First-principles data

amorphous HfO2 with 6.7 OH per 100 Å² of surface, reaction O-H* + Hf(NO3)4 → O-Hf(NO3)3* + HNO3 at a full inhibitor layer of acetic acid (bound by AcOH + OH* → C2H3O2* + H2O; 6.7 per nm²), less one molecule per cell,, slab cell with a surface area of 1.19 nm² by HSE06-D3(BJ)//r²SCAN+rVV10 (remark: not checked against measurements; a surface atom is drawn up, over an unknown barrier; from a constrained structure, not a true saddle; one patch of a glass that a learned potential made) => ΔE‡ relative to the separated reactants -0.14 eV, barrier height measured from the adsorbed state 1.38 eV, ΔE_TS = E_TS(with inhibitor) − E_TS(without inhibitor), best site on each surface 1.35 eV
bare TiN(100), RuO4 adsorbed on a full inhibitor layer of methanesulfonic acid (bound by MeSO3H → CH3SO3* + ½ H2; 5.6 per nm²), 1.78 nm² cell by r²SCAN+rVV10 (remark: its electronic state is in doubt; the adsorbed precursor is ionized, so this holds only at about one per cell) => shortest distance from the molecule's Ru to an inhibitor's O 3.32 angstrom, h(Ru) of the precursor above the uppermost heavy atom of the unperturbed layer 3.0 angstrom, total Bader charge of the adsorbed molecule -0.41 e
methyl-functionalized amorphous SiO2 (model of SiOCH) with 2.8 Si-CH3/nm² and 1.4 OH/nm², reaction O-H* + Cu(hfac)2 → O-Cu(hfac)* + Hhfac (Cu(hfac)2 = bis(hexafluoroacetylacetonato)copper), 2.90 nm² slab cell, gas phase at 10 Pa by transition-state theory on HSE06-D3(BJ)//r²SCAN+rVV10 (remark: r2SCAN+rVV10 missed its lab check on sticking probabilities; one patch of a glass that a learned potential made; the slab may have a lower form) => Arrhenius parameter E_a for the rate constant from the adsorbed state at 250 °C 1.20 eV, lg(k/s⁻¹) for the reaction starting from the adsorbed state, 250 °C 1.1, lg of the reactive collision probability at the surface at 250 °C -7.6
clean (0001) surface of ruthenium, (cyclopentadienyl)tris(dimethylamido)hafnium adsorbed on a full inhibitor layer of butyl(dimethylamino)dimethylsilane (bound by SiMe2(nBu)(NMe2) → SiC8H20N* + ½ H2; 1.9 per nm²), slab cell with a surface area of 1.57 nm² by transition-state theory on r²SCAN+rVV10 (remark: not checked against measurements; with estimated vibrations) => Arrhenius E_des for intact molecular desorption at 250 °C 0.66 eV, log10(A_des / s⁻¹) for molecular desorption at 250 °C 19.1, lg(k_des/s⁻¹), molecular desorption, T = 150 °C 11.2, lg(k_des/s⁻¹), molecular desorption, T = 250 °C 12.7
clean (110) surface of tungsten, reaction Hf(NMe2)4 → C8H23HfN4* + H* (by C-H scission; Hf(NMe2)4 = tetrakis(dimethylamido)hafnium) at a full inhibitor layer of imidazole (bound by imidazole → C3H3N2* + ½ H2; 6.1 per nm²), slab cell with a surface area of 1.48 nm² by r²SCAN+rVV10 (remark: not checked against measurements; from a constrained structure, not a true saddle; the inhibitors move aside, over an unknown barrier) => ΔE‡ relative to the separated reactants 2.49 eV, barrier height measured from the adsorbed state 3.24 eV, ΔE_TS = E_TS(with inhibitor) − E_TS(without inhibitor), best site on each surface 6.11 eV